Calculated properties

formula	space group	system	theory	remark	result
aqueous conversion of [Mg(C5H7O2)(OH)(H2O)3] (octahedral, singlet, ligand bound by 2 carbonyl O) to [Mg(C5H7O2)(OH)(H2O)] (tetrahedral, singlet, ligand bound by 2 carbonyl O)	-	balanced by liquid water; ligand, in any protonation state: acetylacetonate	r2SCAN-D4/SMD//B3LYP-D4 with no outer waters	not checked against measurements	ΔG° at 25 °C 18.8 kJ/mol
the gas-phase protolysis Zr(OH)3Cl + H2O → Zr(OH)4 + HCl	-	-	PBE0-D3(BJ)//ωB97X-D3(BJ)	the same calculation in ωB97M-V missed its lab check on activation energies; the saddle lies below the separated products	enthalpy of activation at 298 K (singlet pathway, from separated reactants) 17.3 kJ/mol
antipolar orthorhombic (Pbca) HfO2 with Ca on 6.25% of the cation sites and compensating vacancies on 3.12% of the O sites	-	clamped to the polar phase's (001) plane at 0% biaxial strain, in its own lowest orientation, one quasi-random Hf30Ca2O62 cell	PBEsol	not checked against measurements	relative energy (polar Pca2_1 film = 0) -16.0 meV per formula unit
adsorbate-free Y2O3(111) (bixbyite)	-	reaction Y* + 3 HCl(g) + THF(g) → Y vacancy holding 3 H + YCl3(THF)(g) at a top Y atom (originally bonded to 5 O), 1.94 nm² surface cell	RPBE//r2SCAN+rVV10	not checked against measurements	overall ΔE per removed atom -1.82 eV
H diffusion along the Σ13 (320)[001] symmetric tilt grain boundary in fcc Cu	-	-	r2SCAN	this method missed its lab check	activation energy for diffusion along [001] (including any defect formation energy) 0.22 eV; activation energy for diffusion along [2-30] (including any defect formation energy) 0.62 eV; minimum activation energy over directions, referenced to bulk diffusion -0.15 eV; segregation-corrected activation energy difference, Qgb + E_seg − Q_bulk (easiest direction) -0.40 eV
Si(110):H (1 H per topmost Si)	-	ordered monolayer of the alkyne C6H10 (Si-H* + R-C≡CH → Si-CH=CHR*, R = butyl), 4.79 × 10¹⁴ molecules/cm², 2 per cell	r2SCAN+rVV10 on rev-vdW-DF2 geometries	this kind of calculation missed its lab check; such changes were mostly too negative	work function shift relative to the uncoated surface, from the vacuum potential step in the absence of band bending -1.12 eV
tetragonal P42/nmc phase of Hf0.5Zr0.5O2 with Sr on 3.12% of the cation sublattice, 1.56% of O sites vacant for charge compensation and a further 1.56% vacant without compensation	-	relaxed lattice parameters and positions (zero stress), one Zr16Hf15SrO62 SQS, no configurational averaging	LDA	not checked against measurements; the tetragonal cell is distorted, and is tetragonal only on average	shortest pseudocubic lattice parameter 5.045 Å; length of the middle pseudocubic axis 5.051 Å; longest cell edge in the pseudocubic setting 5.093 Å
ZnEt2 adsorbed on bare anatase TiO2(001)	-	molecularly adsorbed at 0.78 per nm²	r2SCAN+rVV10	the real surface's reconstruction is left out; the surface is metastable, as it has a lower form; at best metastable, as a reacted form is lower in r2SCAN+rVV10; a bond of the surface opens	q_ads (Bader, net) 0.19 e; vacuum energy level shift on adsorption -0.03 eV
excess Y atom in non-crystalline NbN	-	relaxed from the largest voids, site-averaged	PBEsol on r2SCAN geometries	the same calculation in r2SCAN missed its lab check; a learned potential made the glass; the glass settled further at some sites; other atoms move most in some hops; single hops understate the barrier to diffusion	migration barrier of the lowest-energy single hop, relative to its starting site 3.02 eV; solution energy at the transition state of the lowest-barrier hop (bulk Y reference) 1.47 eV
amorphous indium zinc oxide with an atomic In:Zn ratio of 1:2	-	Zn atom (neighbours O at 1.92, 1.94 and 1.97 Å; nearest metal Zn at 2.75 Å; 1.89 Å from the defect) at an O vacancy with one H 2.7 Å away (charge 0; as H on metal; the missing O was bonded to 1 In and 3 Zn; the metals nearest to the vacant site are Zn at 1.8 Å, Zn at 1.9 Å, Zn at 1.9 Å, In at 2.6 Å and In at 2.9 Å)	r2SCAN	a learned potential made the glass; it may ionize in a larger cell; this form is never the stable one in HSE06	s-orbital spin population in the atom's PAW sphere 0.026 electrons; p-orbital spin population in the atom's PAW sphere 0.040 electrons; net spin of d character in the atom's projector augmented-wave sphere 0.015 electrons
hafnium diboride	P6/mmm	Cl_i migration	PBEsol on rescaled r2SCAN geometries	not checked against measurements	migration barrier for 3D diffusion without ZPE correction 0.99 eV; 3D diffusion barrier with r2SCAN zero-point correction 0.96 eV
the reaction CH3CCHCCH* → CH2CCHCCH* + H* on Al-terminated NiAl(100)	-	-	rev-vdW-DF2	this method missed its lab check	reaction barrier measured from the adsorbed reactant 0.89 eV
O vacancy holding one H in amorphous Sn-Zn oxide (Sn:Zn = 1:1)	-	averaged over sites, Fermi level at EC, chemical potentials from ½O2 and ½H2	HSE06	a learned potential made the glass; not checked against measurements	formation energy in charge state +1 2.96 eV
gaseous Fe(CO)(NO)2	-	name: carbonyldinitrosyliron	binary-encounter-Bethe (BEB) theory on G0W0 levels//ωB97X-D3(BJ)	not checked against measurements; spin-contaminated	total electron-impact ionization cross section at 70 eV 12.8 Å²; total electron-impact ionization cross section at 100 eV 13.3 Å²; total electron-impact ionization cross section at 200 eV 11.7 Å²; total electron-impact ionization cross section at 500 eV 7.60 Å²; total electron-impact ionization cross section at 1000 eV 4.81 Å²
an adlayer of atomic Ni on Ni/Si-terminated NiSi(010) (axes b < a < c)	-	1.16 nm² cell	r2SCAN+rVV10//rev-vdW-DF2	not checked against measurements; the surface itself rearranges; at best metastable in rev-vdW-DF2; lies above a mixture of thinner and denser layers in rev-vdW-DF2	mean formation energy per adsorbate at 10.4 per nm², against Ni(s) -0.09 eV
amorphous Ga-Zn oxide (Ga:Zn = 2:1)	-	O atom (bonded to 2 Ga and 1 Zn; 2.98 Å from the defect) at an O vacancy holding one H (charge +1; as H on metal; the missing O was bonded to 2 Ga and 1 Zn; nearest metals Ga at 1.6 Å, Zn at 2.4 Å, Ga at 2.4 Å, Ga at 3.1 Å and Ga at 3.1 Å)	HSE06 on r2SCAN geometries	such values missed their lab check; a learned potential made the glass	C_Q(¹⁷O) 5.18 MHz
amorphous indium gallium oxide with an atomic In:Ga ratio of 3:1	-	13 O atoms (those within 4 Å of the defect) at an O vacancy holding one H (charge +1; as H on metal; the missing O was bonded to 4 In; nearest metals In at 2.2 Å, In at 2.4 Å, In at 2.6 Å, In at 2.7 Å and Ga at 2.9 Å)	r2SCAN	not checked against measurements; a learned potential made the glass; without the cell's charged background, about 0.2 eV higher per unit of positive charge	mean O 1s ΔBE (initial state, same atoms, defective minus defect-free) 0.07 eV
IGZO	P2/m	Ga antisite on the Zn site complexed with a vacant In site, ordered-cation cell, In site, coordination number 6 (O), d_avg = 2.19 Å, M = 1 μB (q = -1), M = 0 μB (q = -2)	HSE06	such values missed their lab check	ħΩ (charge -1, -1/-2 configuration coordinate) 27 meV; E(q = -2, Req of q = -1) − E(q = -2, Req of q = -2) 1.22 eV; electron–phonon coupling strength (Huang–Rhys factor) in charge state -2, from the geometry of charge state -1 33; ħΩ (charge -2, -1/-2 configuration coordinate) 33 meV
Ta-site Zn in amorphous Ta4N5	-	site-averaged	r2SCAN	not checked against measurements; a learned potential made the glass; only 1 site gave a value; sites were chosen for an easy hop of the host's atom	binding energy of the solute–V_Ta pair at neighbouring sites (positive = bound) -0.49 eV
bare RuAl(110)	-	ordered monolayer of the phosphonic acid C12H11O3P (R-PO(OH)2 → RPO3H* + ½ H2, R = biphenyl-4-yl), 3.19 molecules per nm², 2 per cell	r2SCAN+rVV10 on rev-vdW-DF2 geometries	this kind of calculation missed its lab check; r2SCAN+rVV10's magnetism here may be an artefact; such changes were mostly too negative	work function shift relative to the uncoated surface -1.75 eV
gaseous Ag(C2H4)	-	name: (ethylene)silver	G0W0@ωB97X-D3(BJ)//ωB97X-D3(BJ)	not checked against measurements	IE of occupied level 1, numbered from the top with degenerate levels merged 6.2 eV; IE of occupied level 2, numbered from the top with degenerate levels merged 10.6 eV; IE of occupied level 3, numbered from the top with degenerate levels merged 10.8 eV; IE of occupied level 4, numbered from the top with degenerate levels merged 11.4 eV; IE of occupied level 5, numbered from the top with degenerate levels merged 11.6 eV; IE of occupied level 6, numbered from the top with degenerate levels merged 11.9 eV
zircon (ZrSiO4)	-	P substituting for Si complexed with a vacant Zr site, charge -1, atom: O with 1 O at 1.49 Å and 1 Si at 1.70 Å, 1.9 Å from the defect	r2SCAN	-	O Bader charge q (ground state) -0.79 e; change in O Bader charge relative to the perfect crystal 0.69 e
the aqueous cleavage of the Si-N bond of Si(NHSiH3)F2-NHSiH3 (a cluster model of silicon nitride) by F⁻ with NH4⁺	-	3 further explicit waters, etchant at 1 mol/L, its parts already together, associative path	PBE0-D3(BJ)/SMD//B3LYP-D4	this method missed its lab check	ΔGRC relative to isolated reactants (T = 25 °C) 19.1 kJ/mol; ΔG of TS1 for Si-F bond formation at 25 °C with respect to the separate reactants 31.5 kJ/mol; ΔG(INT1, adduct) at 25 °C relative to separated reactants -5.9 kJ/mol; ΔG‡(TS2, H transfer) measured from the separated reactants at 25 °C 22.5 kJ/mol; relative free energy at 25 °C of the adduct formed as the second intermediate, with the sum of the isolated reactants set to zero 13.6 kJ/mol; relative Gibbs energy of the third transition state (Si-O bond formation, 25 °C, separated reactants = 0) 50.0 kJ/mol
hydroxylated α-cristobalite SiO2(101) (single silanols, 4.9 OH/nm²)	-	band of the symmetric C-H stretch of CH3 bonded to Si (3 modes per cell) at the reacting site before the step O-SiMe3* + Al2Me6 → O-Al2Me5* + SiMe4 (earlier: SiMe3(NMe2) binds at O-H and loses NMe2 as HNMe2), cell area 1.6 nm²	rev-vdW-DF2	not checked against measurements	IR intensity per cell with the field normal to the surface 2.5 km/mol